{"compound": "K₃BaHTe₂", "space_group": "I4mm", "method": "HSE", "calculated least direct gap [eV]": 2.69}
{"compound": "scandium rhenium carbide (ScReC₂)", "space_group": "P6₃/mmc", "method": "a learned potential, Reuss's bound at 300 K, on a structure that the potential relaxed and DFT didn't", "Reuss bulk modulus at 300 K by a learned potential [GPa]": 286.2}
{"compound": "Ba₆Sb₃Te₂F₁₁", "space_group": "P3m1", "method": "HSE06+D3", "volume [Å³/atom]": 22.6}
{"compound": "half-Heusler YAuSn", "space_group": "F4̄3m", "method": "r²SCAN", "net magnetic moment [μB/atom]": 0.00}